[r2SCAN + SOC] Ba3Hf2O7 (I4/mmm), p-type carriers: 900 K Seebeck coefficient when doped to 1e+18 carriers per cubic centimeter = 861 μV K⁻¹, 900 K Seebeck coefficient when doped to 1e+19 carriers per cubic centimeter = 663 μV K⁻¹, 900 K Seebeck coefficient when doped to 1e+20 carriers per cubic centimeter = 464 μV K⁻¹, 900 K Seebeck coefficient when doped to 1e+21 carriers per cubic centimeter = 268 μV K⁻¹